First-principles data

According to DD-RSH-CAM, a C dopant on a Mo site in 3R-molybdenum disulphide has a closest carbon–sulfur distance, charge state 0 of 1.83 Å, a C dopant offset from the lattice site at q = 0 of 0.90 Å, a closest carbon–sulfur distance, charge state -2 of 1.82 Å and a C dopant offset from the lattice site at q = -2 of 0.81 Å.